Computed values

Calculations on AlB4N5 (Imm2) (external pressure of 12 GPa) with OFR2 yield a theoretical lowest direct bandgap of 3.360 eV.